Calculated properties

compound; symmetry; case; theory; density of states within about 0.4 eV of the Fermi level [states/eV per atom]
IrIn5; Pmma; neutral In vacancy (site 3 of 4), 24-atom cell; HSE06; 0.347